Crystal; Symmetry; Functional; Result; observed
Tl2SiS3; C2/m; r2SCAN+rVV10; "calculated smallest direct gap 2.14 eV; calculated band-gap energy (incl. SOC) 1.98 eV"; Tl2SiS3 (P-1): band gap = 2.6 eV
MgGa2Te2Se2; C2; HSE06; "calculated smallest direct gap 2.39 eV; calculated band-gap energy (incl. SOC) 2.21 eV; calculated Eg^dir (with SOC) 2.21 eV"; -